Computed values

Formula & Symmetry & Case & Method & Result & experiment \\
\hline
ScHo3O6 & R-3 & - & HSE06, on the structure from r2SCAN & electronic contribution to the relative permittivity at the HSE06 level 3.65 & - \\
Bi2PbSe4 & R-3m & - & r2SCAN+rVV10 & bulk modulus K 37 GPa & - \\
Ti2ZnIn & P4/mmm & - & DFT-r2SCAN & transport spin polarization (negative if minority spins dominate) 0.00 %; ωp,min over all directions 2.01 eV; max. eigenvalue of the ωp tensor 4.00 eV; ρλ 23.8 10⁻¹⁶ Ω m²; product of bulk resistivity and mean free path along the most favourable axis 18.6 10⁻¹⁶ Ω m²; (ρλ)_max (worst axis) 55.1 10⁻¹⁶ Ω m² & - \\
NiMg4La & Pmma & - & DFT-r2SCAN & formation enthalpy -0.14 eV/atom & - \\
Sr3BiN & Pm-3m & temperature: 300 & Boltzmann equation in PBEsol & PBEsol-BTE ⟨κ_lat⟩ at room temperature 2.92 W/m·K; smallest eigenvalue of κ_lat (PBEsol, phonon BTE, T = 300 K) 2.92 W/m·K; ratio of highest to lowest directional lattice thermal conductivity at room temperature from the Boltzmann transport equation with PBEsol 1.00; mean relative phonon linewidth at room temperature (BTE, PBEsol) 3.47 %; fraction of lattice thermal conductivity due to wave-like tunneling at room temperature from the Boltzmann transport equation with PBEsol 7.54 % & - \\
AlBaGeF & P4/nmm & - & r2SCAN+rVV10 & average volume per atom 21.8 A^3/atom & - \\
Cu3SrSi2 & C2/m & - & DFT-r2SCAN & intrinsic London penetration depth from r²SCAN, with any correction for spin-orbit coupling 52 nm; coherence length ξ of the defect-free superconductor from r2SCAN, with any correction for spin-orbit interaction 668 nm; product λ⟨ω²⟩ of EPC constant and mean square phonon frequency 235.5 meV²; ω_log (r2SCAN, with any SOC correction) 15.9 meV & - \\
CaMnO3 & Pnma & - & r2SCAN+U+rVV10 & density ρ 4.64 g/cm³; energy relative to competing phases -2 meV per atom & - \\
MgPm & Pm-3m & (310) face & DFT-r2SCAN & surface energy σ 1.03 J/m^2 & - \\
ZnAlON & Pca21 & - & r2SCAN+rVV10 & average volume per atom 10.9 A^3/atom & - \\
Al3Ho2Si2 & C2/m & - & DFT-r2SCAN & bulk modulus K 95 GPa & - \\
WTaB & Cmcm & - & DFT-r2SCAN & magnetic moment 0.00 μB per atom & - \\
LiAlTe2 & I-42d & - & r2SCAN with independent particles and HSE06's gap, at long wavelengths & long-wavelength birefringence in the independent-particle approximation 0.015; index of refraction n(λ → ∞) at the independent-particle level 2.39 & - \\
Ni5Fe7 & Cmmm & - & r2SCAN, from the optical spectrum & Drude plasma frequency 6.30 eV & - \\
zinc-blende CdTe & F-43m & temperature: 300 & Boltzmann equation in r2SCAN+rVV10 & direction-averaged lattice thermal conductivity κL at room temperature from dispersion-corrected r2SCAN 5.4 W/m·K; r2SCAN BTE phonon thermal conductivity κph in the direction of poorest heat conduction at room temperature 5.41 W/m·K; lattice thermal conductivity anisotropy ratio κ_max/κ_min at room temperature (BTE, r2SCAN) 1.00; r2SCAN BTE mode-averaged phonon linewidth normalized by frequency at room temperature 2.69 %; off-diagonal fraction κOD/κL at room temperature (BTE, r2SCAN) 1.67 % & thermal conductivity = 5.85 W/(m K) (sphalerite, 300 K) \\
InCd3Li6 & P2_1/m & - & DFT-r2SCAN & shear elastic modulus 20 GPa; modulus of elasticity 48 GPa & - \\